According to PET-OMat-S (machine-learned potential), the (11-20) surface of Ga2PAs [R3m] (3.9 Å film) has a surface formation energy of 0.49 J/m^2. According to MACE-MPA-0 (machine-learned potential), the CaBe2Ge2 (100) surface [P4/nmm] (5.9 Å film) has a surface formation energy of 0.83 J/m^2. At the DFT (PBE) level, the SiC (11-20) surface [P3m1] (9.3 Å film) shows a surface formation energy of 2.54 J/m^2. Experiment gives SiC (phase not stated) a mean surface energy of 2.8 J/m² (ceramic). At the PBEsol+D3 level, the InAlN2 (11-20) surface [R3m] (10.0 Å film) (remark: doubtful: it includes the strain energy of another functional's geometry) shows a surface formation energy of 1.80 J/m^2. According to DFT (r2SCAN), the RuP (100) surface [Pnma] (8.2 Å film) (remark: doubtful: it includes the strain energy of another functional's geometry) has a surface formation energy of 2.33 J/m^2. According to PET-OMat-S (machine-learned potential), the IrCuAl2 (10-10) surface [P6_3mc] (3.6 Å film) has a surface formation energy of 2.01 J/m^2. At the PET-OMat-S (machine-learned potential) level, the (100) surface of Ge3C [P-4m2] (12.7 Å film) shows a surface formation energy of 0.65 J/m^2. At the DFT (LDA) level, the (100) surface of YVAl6 [I4mm] (4.0 Å film) (remark: doubtful: it includes the strain energy of another functional's geometry) shows a surface formation energy of 1.65 J/m^2. At the DFT (PBE) level, the HgMgSeTe (11-20) surface [R3m] (13.5 Å film) shows a surface formation energy of 0.19 J/m^2. According to DFT (PBE), the RuFe2Ni (110) surface [P4/mmm] (8.4 Å film) has a surface formation energy of 2.02 J/m^2. At the DFT (r2SCAN) level, the ferroelectric LiTaO3 (11-20) surface (5.1 Å film) shows a surface formation energy of 1.19 J/m^2. According to PET-OMat-S (machine-learned potential), the orthorhombic ZnSiN2 (100) surface [Pna2_1] (10.5 Å film) has a surface formation energy of 1.84 J/m^2. At the DFT (PBE) level, the InAlPAs (11-20) surface [R3m] (4.1 Å film) shows a surface formation energy of 0.44 J/m^2. At the DFT (PBEsol) level, the Ba2Ag2CS (11-20) surface [P-6m2] (8.5 Å film) shows a surface formation energy of 0.62 J/m^2. At the PET-OMAD-S (machine-learned potential) level, the MoSi2-type Au2Al (001) surface [I4/mmm] (17.4 Å film) shows a surface formation energy of 1.44 J/m^2. At the PW91 level, the WSBr (001) surface [F-43m] (5.0 Å film) (remark: doubtful: it includes the strain energy of another functional's geometry) shows a surface formation energy of 0.35 J/m^2.